Y3Te4 (Pbam) by r2SCAN+rVV10 => Fermi-level density of states 0.26 per eV per atom
CaPdF<sub>5</sub> (C2/c, #15) by r2SCAN => electron effective mass m* 3.00 m₀
VFe<sub>14</sub>Zn (Cmmm, #65) by r2SCAN => site-projected magnetic moment of V -1.86 Bohr magnetons, site-projected magnetic moment of Zn -0.08 Bohr magnetons
Nb<sub>2</sub>P (Pnma, #62) by r2SCAN => L* (CIELAB colour) 79, a* value -1, CIELAB b* 3, colour coordinate C* (CIELAB) 3
FrIrF<sub>6</sub> (C2/m, #12) by r2SCAN shifted to the HSE06 gap => computed optical absorption onset relative to E<sub>g</sub> 0.06 eV, photon energy at which the direct absorption coefficient reaches 10 μm⁻¹ 5.09 eV, α<sub>dir</sub>(589 nm) 1.7 per μm, ideal solar cell efficiency η (thickness L = 0.5 μm, direct absorption) 6.3 %
Sc<sub>3</sub>ZrIn (C2/m, #12) by r2SCAN => site-projected magnetic moment of Zr -0.05 Bohr magnetons
Ti6TaIn (R-3m) by r2SCAN => real permittivity ε′ at 633 nm 2.3, dielectric loss factor ε″ at 633 nm wavelength 19
Sr<sub>2</sub>Fe(CN)<sub>2</sub> (Ibam, #72) by r2SCAN => mean Bader effective charge Q<sub>B</sub> of Sr 1.48 e, mean Bader effective charge Q<sub>B</sub> of Fe 0.55 e, mean Bader effective charge Q<sub>B</sub> of C -0.07 e, mean Bader effective charge Q<sub>B</sub> of N -1.69 e